Computed values

HSE06 hybrid DFT gives OSY in C2/m, #12 (Cm order with 54% unlike pairs) a calculated Eg of 3.62 eV.

r2SCAN+D3(BJ) gives CuInSb in I4mm a calculated Eg of 0.00 eV.